Pt4Se3SO16 [No. 44] / r2SCAN+D3(BJ) (remark: doubtful: the cell and its end members may not have kept one structure) / energy of mixing from PtSeO4 and PtSO4 in the Cmcm structure: 2.025 meV/atom
NbPdSi (10-10) surface [No. 189], 3.7-Å-thick slab / hybrid DFT (HSE06) / calculated band gap: 0.00 eV